VPt [P4/mmm]
functional: r²SCAN+SOC
N(E) within ~0.2 eV of EF: 0.616 states/eV per atom
Fermi velocity averaged over the Fermi surface: 4.915 10⁵ m/s